Calculated properties

Rh (Fm-3m), randomly placed Ag atoms on Rh sites, 12.0 per 100 lattice sites by r²SCAN on PBEsol geometries -> estimated relative weight of Rh states in the Fermi-level PDOS 96 %, estimated relative weight of Ag states in the Fermi-level PDOS 4 %
ZnTe (F-43m), Al on Zn's site next to Al on Zn's site, charge 0, Cs symmetry, local vibrational mode: the 5th highest of 5, shared by the defect's Al and Al by r2SCAN -> modal KE fraction on the other defect Al 0.48, fractional contribution of one of the defect's two aluminum atoms to the kinetic energy of the mode 0.20, squared amplitude of the normalized mass-weighted eigenvector on a Te atom 2.73 Å from the defect Al 0.08, mode KE fraction on one Te at 2.66 Å from defect Al (higher of 2 values) 0.02, kinetic energy fraction of the mode localized on the smaller contributor of the 2 Te neighbors at 2.66 Å from the defect Al 0.02, displacement angle θ relative to ⟨100⟩ (other Al of the two in the defect) 6 degrees
alpha-cristobalite SiO₂ (101) surface carrying 4.9 × 10¹⁴ single silanols/cm², band of the O-H stretch of OH bonded to Zn (one mode per cell) at the reacting site before the step Zn-O-H* + HfCl4 → Zn-O-HfCl3* + HCl (earlier: ZnMe2 binds at O-H and loses Me as CH4, then H2O replaces the grafted group's Me with OH, releasing CH4), 1.6 nm² cell by rev-vdW-DF2 (remark: not checked against measurements) -> surface-normal component of the infrared intensity per cell 4.4 km/mol
In-Ga-O in the amorphous phase (In:Ga at. ratio 3:1), O atom (neighbours Ga at 1.83 Å (which has 5 O), Ga at 1.99 Å (6 O), In at 2.14 Å (5 O), In at 2.36 Å (5 O); 2.85 Å from the defect) at an O vacancy (charge 0; the missing O was bonded to 4 In; nearest metals In at 1.7 Å, In at 2.3 Å, In at 2.6 Å, In at 2.7 Å and Ga at 2.9 Å), 1 eV broadening, energy scale calibrated to ZnO's measured peak by r²SCAN with half a core hole (remark: such values missed their lab check; a learned potential made the glass; it may ionize in a larger cell) -> X-ray absorption onset E_onset at the O K edge (0.25 Mb criterion) 531.93 eV, center of gravity of the O K-edge absorption from 528 to 548 eV 539.00 eV, O K-edge XANES peak energy (peak 1 of 3) 535.0 eV, hν at the 2nd of 3 O K-edge absorption maxima 537.5 eV, photon energy at the 3rd of 3 O K-edge absorption maxima 541.5 eV
titanium (No. 194), Sᵢ, most stable site, S next to 6 Ti, S taken from S2 gas by r²SCAN+rVV10 on rescaled r²SCAN geometries (remark: not checked against measurements) -> dissolution energy neglecting zero-point vibrations -2.83 eV, dissolution energy with r2SCAN zero-point correction -2.78 eV
monoclinic gallium oxide, Mg_{Ga}-Fe_{Ga}, charge 0, spin 2, on the Ga site with 6 O at a mean 2.00 Å and the Ga site with 6 O at a mean 2.00 Å, about C1 symmetry, nucleus: Ga with 6 O at 1.92 to 2.11 Å, 3.06 Å from the atom with the most spin by HSE06 -> CQ(⁶⁹Ga) 14.2 MHz, electric field gradient asymmetry parameter 0.39, site spin magnetisation (Voronoi-cell integration) 0.003 electrons, PAW-sphere s spin population of the atom 0.002 electrons, atomic p spin population ρp (PAW sphere) 0.002 electrons
aqueous Ti-O scission with HF as the etching species (Ti(OH)₃-OTi(OH)₃ cluster for TiO₂), 1 further explicit water, etchant at 1 mol/L, a path on which the metal first binds the new group by r²SCAN-D4/SMD//B3LYP-D4 (remark: this method missed its lab check; in ωB97M-V/SMD it lies below a neighboring minimum, so is no barrier from that side; includes the metal's uptake of water; the metal may hold too few waters; forms with a further bridge, which can be much lower, were left out) -> ΔG at 25 °C from the separated reactants to the first transition state (Ti–F bond formation with hydrogen transfer) 5.7 kJ/mol
gaseous Fe(acac)2, name: bis(acetylacetonato)iron by binary-encounter-Bethe (BEB) theory on Hartree-Fock orbitals with an ωB97M-V threshold (remark: not checked against measurements) -> ⟨σ_ion v⟩ for Maxwellian electrons at kT_e = 2 eV 6.7e-16 m³/s, ⟨σ_ion v⟩ for Maxwellian electrons at kT_e = 3 eV 4.9e-15 m³/s, ⟨σ_ion v⟩ for Maxwellian electrons at kT_e = 5 eV 3.2e-14 m³/s, ⟨σ_ion v⟩ for Maxwellian electrons at kT_e = 10 eV 1.8e-13 m³/s
near-interface V_N, Si₃N₄ on the polar faces of GaN, 5.1 Å into the amorphous Si3N4 from interface 1, the Ga face, (0001), of GaN against Si3N4 by HISS (remark: one site in one model; includes a wider rearrangement of the stack; its rebonding leaves an atom further out short of a bond; the same calculation in HSE06 missed its lab check) -> +3/+1 trap level above the GaN valence band edge 1.20 eV
Cu(111) (clean surface), surface Cu atom (bonded to 9 Cu, and to As of the adsorbate; 0.1 Å above the adsorbate-free surface's top heavy atom) beside intact adsorbed AsMe3, coverage 1.14 per nm² by r²SCAN on r²SCAN+rVV10 geometries -> atoms-in-molecules (AIM) charge on Cu in the ground state -0.01 e, final-state Bader charge of Cu, including the core-hole charge 0.50 e
amorphous In-Ga-Zn-O (In:Ga:Zn = 2:1:3), Zn atom (bonded to 3 O; 3.65 Å from the defect) at an O vacancy (charge +2; the missing O was bonded to 2 Ga and 1 Zn; nearest metals Ga at 1.4 Å, Zn at 2.2 Å, Ga at 2.5 Å, Zn at 2.7 Å and Zn at 2.8 Å) by r2SCAN (remark: not checked against measurements; a learned potential made the glass; includes a lasting rearrangement of the glass; without the cell's charged background, about 0.2 eV higher per unit of positive charge; with the core hole its sign may differ) -> Zn 1s binding energy shift in the initial-state approximation, relative to the Zn mean in the pristine film 1.08 eV, initial-state ΔBE(Zn 1s) vs. the same atom without the defect 0.09 eV
4H-SiC (P63mc), interstitial Au, 4H polytype, charge +2, spin 1/2, about Cs symmetry, nucleus: Si with 4 C at 1.84 to 1.90 Å, 1 Au at 2.31 Å and 5 Si at 2.40 to 2.49 Å, part of the defect, 3.72 Å from the atom with the most spin by HSE06 (remark: the isotropic part lacks core polarization) -> smallest-magnitude principal value of the ²⁹Si hyperfine tensor -12.4 MHz, ²⁹Si principal hyperfine coupling constant (intermediate in magnitude) -12.9 MHz, largest-magnitude principal value of the ²⁹Si hyperfine tensor -17.4 MHz
gaseous MoCpCl(CO)2, name: dicarbonylchloro(cyclopentadienyl)molybdenum by G0W0@ωB97X-D3(BJ)//ωB97X-D3(BJ) (remark: not checked against measurements; a ground state's spin is unsure) -> ionization energy of occupied level 19, counted from the highest, degenerate levels grouped 23.5 eV, ionization energy of occupied level 20, counted from the highest, degenerate levels grouped 23.5 eV, ionization energy of occupied level 21, counted from the highest, degenerate levels grouped 27.9 eV, ionization energy of occupied level 22, counted from the highest, degenerate levels grouped 34.1 eV
ferroelectric lithium tantalate, Pb_{Li} by r²SCAN with HSE06 band edges (remark: a further charge may be stable) -> most positive stable charge 3 e, q_min (lowest stable charge state) 1 e
Al₃O₃N in the amorphous state, one N2 molecule, at one cell's lowest site, centred 2.08 Å from the nearest atom of the undisturbed glass, closest contact N to O 2.34 Å by r²SCAN+rVV10 (remark: not checked against measurements; a learned potential made the glass; for the intact gas, which may also react with the glass) -> dissolution energy (referenced to the free gas, negative if favorable) 1.76 eV, zero-point energy correction to the solution energy 0.07 eV
wurtzite AlN (P63mc), B on Al's site next to Zr on Al's site, charge -1, spin 1, about Cs symmetry, nucleus: N with 3 Al at 1.83 to 1.85 Å and 1 Zr at 2.40 Å, 2.4 Å from the atom with the most spin by DD-PBE0 on HSE06 geometries (remark: sensitive to the k-mesh) -> ¹⁴N Fermi contact hyperfine constant 3.10 MHz, nitrogen-14 anisotropic hyperfine parameter (A∥ − a)/2 -0.83 MHz, ¹⁴N quadrupole coupling constant e²qQ/h 0.18 MHz, site spin magnetisation (Voronoi-cell integration) 0.101 electrons
reaction Hf(N(CH3)2)4(g) + 9/2 (CH3)3CNH2(g) → HfN(s) + CH3C(CH2)CH3(g) + 4 CH3NCH2(g) + 7/2 HCN(g) + 21/2 CH4(g) by optB88-vdW//rev-vdW-DF2 (remark: this method missed its lab check, putting depositions too far uphill) -> reaction energy (electronic) 6.27 eV, ΔG at 200 °C with each gas at 1 bar -4.61 eV, ΔG at 300 °C with each gas at 1 bar -6.56 eV, ΔG at 400 °C with each gas at 1 bar -8.50 eV
bixbyite yttrium oxide, V_{O}-Ge_{Y}, charge 0, spin 1/2, on the Y site with 6 O at a mean 2.28 Å, about C1 symmetry, nucleus: Y with 5 O at 2.21 to 2.30 Å, 3.79 Å from the atom with the most spin by r²SCAN on HSE06 geometries (remark: this charge is never the stable one; the isotropic part lacks core polarization) -> ⁸⁹Y Fermi contact coupling a_iso -57.0 MHz, ⁸⁹Y dipolar hyperfine coupling constant T (A∥ = A_iso + 2T) -5.59 MHz
In-Zn-O in the amorphous phase (In:Zn at. ratio 1:3), O atom (bonded to 1 In and 3 Zn; 3.50 Å from the defect) at an O vacancy (charge 0; the missing O was bonded to 1 In and 3 Zn; nearest metals In at 1.7 Å, Zn at 1.8 Å, Zn at 2.1 Å, Zn at 2.5 Å and In at 3.3 Å) by LAK on r²SCAN geometries (remark: such values missed their lab check; a learned potential made the glass; it may ionize in a larger cell) -> C_Q (e²qQ/h) of ¹⁷O -2.34 MHz
amorphous In-Ga oxide (In:Ga = 1:1), In atom (bonded to 6 O at 2.09 to 2.35 Å), defect-free, quenched sample 7 by HSE06 on r²SCAN geometries (remark: such values missed their lab check, which had only other elements; a learned potential made the glass) -> indium-115 quadrupolar coupling C_Q -208 MHz
Pd_5 cluster on β-Si₃N₄(101̄0) with 4.5 NH₂ and 4.5 NH groups per nm², lowest form found, unreacted with the surface by r²SCAN+rVV10 (remark: this method missed its lab check; this method wrongly makes the bulk metal magnetic) -> formation energy per atom with respect to bulk metal 1.64 eV
a 4-atom Zn cluster on monolayer h-BN, unreacted with the surface by rev-vdW-DF2 (remark: the same calculation in r2SCAN+rVV10 missed its lab check) -> energy of the non-flat (heaped or upright) geometry referenced to the flat-lying geometry -0.30 eV
reconstructed hydroxylated tetragonal SrTiO₃(001) with SrO termination, μ2-OH bridging two Sr plus lattice OH, after substitution of 5.0 OH/nm² by Br, 1.21 nm² cell by RPBE//r²SCAN+rVV10 (remark: a rebuilt layer, which a real surface needn't reach) -> surface-modification-induced change in vacuum level relative to the electrostatic potential at the slab center 2.21 eV
amorphous In-Ga-Zn-O (In:Ga:Zn = 2:1:2), Zn atom (bonded to 4 O; to 5 O without the defect; 2.40 Å from the defect) at an O vacancy (charge +2; the missing O was bonded to 1 In and 3 Zn; nearest metals Zn at 1.9 Å, Zn at 2.4 Å, Zn at 2.4 Å, In at 2.6 Å and Zn at 3.1 Å) by HSE06 on r²SCAN geometries (remark: such values missed their lab check; a learned potential made the glass) -> C_Q(⁶⁷Zn) -19.5 MHz